Simulation summary

compound	space group	case	theory	50% thermal conductivity accumulation frequency at 100 nm grain size [cm-1]	90% thermal conductivity accumulation frequency at 100 nm grain size [cm-1]
Mg₂CaAs₂	P-3m1	temperature: 300 K	r2SCAN	96	151
FeSnSbO6	P42nm	at 300 K	r2SCAN+U	114	257
Y₂SrS₄	Pnma	temperature: 600 K	r2SCAN	60	160
Ag2MgMnO4	P2/m	at 600 K	r2SCAN+U	146	355
GaAg₂BSe₄	I-4	temperature: 300 K	r2SCAN	38	132
ordered Cd₀.₅Zn₀.₅Te	R3m	temperature: 300 K	r2SCAN+rVV10	41	91
YbAgO2	R-3m	at 600 K	r2SCAN	89	192
GaSbO₄	I4₁md	temperature: 600 K	r2SCAN	120	277
AlGaTeO₆	P4₂nm	temperature: 600 K	r2SCAN	123	301
VOF₃	Pc	temperature: 300 K	r2SCAN+rVV10	67	623
RuLu₃O₇	Amm2	temperature: 300 K	r2SCAN	63	259
pyrite-type MgSe₂	-	temperature: 300 K	r2SCAN	73	115